We ran RPBE on r2SCAN geometries on gallium diffusion by exchange with a vacancy in AlOs (No. 221) (on Os's site, paired with a vacancy of Os) (remark: not checked against measurements) and found that its Eb(solute–vacancy), with Eb > 0 for attraction is 0.27 eV.
We ran DD-r2SCAN on the arsenic–arsenic complex (As_N–As_N) in wurtzite GaN (net spin 1 μB at charge +1 and 0 μB at charge 0) (remark: such values missed their lab check) and found that its photon energy of vertical emission on electron capture at charge +1, if radiative is 1.61 eV, its E_abs for electron photoemission to the conduction band from q = 0 (vertical) is 2.80 eV, its vertical emission energy for recombination of a valence band hole with the defect in charge state 0 is 0.89 eV and its optical ionization energy (vertical) for hole detrapping from charge +1 is 2.08 eV.
We ran r2SCAN on a Ga atom (bonded to 4 O; 3.02 Å from the defect) at an O vacancy (charge 0; the missing O was bonded to 3 Ga; nearest metals Ga at 1.5 Å, Ga at 1.5 Å, Ga at 2.4 Å, Ga at 3.0 Å and Ga at 3.0 Å) in amorphous indium-gallium oxide (1:2 In:Ga) (remark: not checked against measurements; a learned potential made the glass; with the core hole its sign may differ) and found that its Ga 1s binding energy shift without final-state effects, relative to the Ga average in the defect-free film is -0.07 eV and its initial-state ΔBE(Ga 1s) vs. the same atom without the defect is 0.01 eV.
We ran harmonic transition-state theory on optB88-vdW//rev-vdW-DF2 on the reaction RhCl(CO)2* → Rh(CO)2* + Cl* on Al/Rh-terminated RhAl(110) precovered with 5.9 CH3 per nm² (1.01 nm² cell) (remark: the same calculation in rev-vdW-DF2 missed its lab check on clean surfaces' barriers; any barrier to entering the layer is left out; no saddle, as the path falls straight to the products; may be too fast, as any rise to the separated fragments isn't counted) and found that its log10 of the reactive sticking coefficient at 300 °C, neglecting site blocking by the layer is 0.0.
When an As dangling bond backed by one each of Al, Ga and In, with an S atom added, near the interface of Al2O3 on As-terminated In0.5Ga0.5As(001) (0.8 Å into the In0.5Ga0.5As from interface 2, the lower As-terminated (001) face of In0.5Ga0.5As against Al2O3) is calculated with r2SCAN (remark: one site in one model; a lower structure may be missing; the passivant also bonds to other atoms; a nearby site is lower; a lower state of another sort isn't counted; the same calculation in HSE06 missed its lab check), the E(0/-1) − EV, with EV of In0.5Ga0.5As is 0.02 eV.
When Si on Zr's site next to Ti on Zr's site in monoclinic ZrO2 (P21/c) (charge +1, spin 1/2, about C1 symmetry, nucleus: Zr with 7 O at 2.04 to 2.27 Å, 2.24 Å from the atom with the most spin) is calculated with HSE06 (remark: a lower, rearranged state exists; the isotropic part is numerically unsure by about 3 MHz; the isotropic part lacks core polarization), the zirconium-91 principal hyperfine coupling (smallest in magnitude) is 5.58 MHz, the zirconium-91 principal hyperfine coupling (intermediate in magnitude) is 6.04 MHz and the zirconium-91 principal hyperfine coupling (largest in magnitude) is 6.69 MHz.
When a chromium substitutional on titanium (Cr_Ti) in rutile TiO2 (charge 0, spin 1, about C2 symmetry, nucleus: Ti with 6 O at 1.90 to 2.01 Å, 2.93 Å from the atom with the most spin, mean of 2 alike) is calculated with r2SCAN on HSE06 geometries (remark: not checked against measurements), the ⁴⁷Ti QCC is -19.7 MHz.
When the vacancy–zinc complex (Vac_Al–Zn_Al) in wurtzite AlN (charge -1, spin 3/2, about Cs symmetry, nucleus: Al with 4 N at 1.87 to 1.89 Å, 3.75 Å from the atom with the most spin, mean of 2 alike) is calculated with DD-PBE0 on HSE06 geometries, the e²qQ/h of ²⁷Al is -3.18 MHz and the spin-up minus spin-down electron count in the atom's Voronoi cell is 0.000 electrons.
When a Ga atom (bonded to 5 O at 1.86 to 2.04 Å) in amorphous In-Ga-Zn oxide (In:Ga:Zn = 3:2:1) (defect-free, quenched sample 7) is calculated with HSE06 on r2SCAN geometries (remark: such values missed their lab check; a learned potential made the glass), the gallium-71 quadrupolar coupling C_Q is 12.2 MHz.
When N diffusion along the Σ5 (001) twist grain boundary in fcc Cu is calculated with r2SCAN (remark: this method missed its lab check; may depend on the cell's width), the activation energy for diffusion along [310] (including any defect formation energy) is 0.48 eV, the activation energy for diffusion along [-130] (including any defect formation energy) is 0.49 eV, the activation energy difference relative to bulk diffusion, along the easiest direction is -0.60 eV and the Qgb − Qv + E_seg (minimum over directions, E_seg < 0 for segregation) is -1.26 eV.
We ran r2SCAN+rVV10//rev-vdW-DF2 on the reaction TaH2Cp2* → TaHCp2* + H* on N-terminated ε-TaN(10-11) (remark: this method puts whole depositions too far uphill; an adsorbate's ring lies on the surface, and has nearly left its metal) and found that its energy of reaction with all species adsorbed separately is -0.67 eV.
We ran PBEsol on the band of the bend of OH bonded to Hf and two La (the highest in wavenumber of 4 such; one mode per cell) at the reacting site after the step O-HfCl3* + H2O → O-HfCl2(OH)* + HCl (earlier: HfCl4 binds at O-H and loses Cl as HCl) on (0001)-oriented hexagonal La2O3 with a hydroxylated surface (OH coverage: 10.0 nm⁻²) (1.2 nm² cell) (remark: such values missed their lab check in r2SCAN+rVV10; one of several forms of this termination; the product may have lower forms) and found that its vibrational frequency in the harmonic approximation is 794 cm^-1.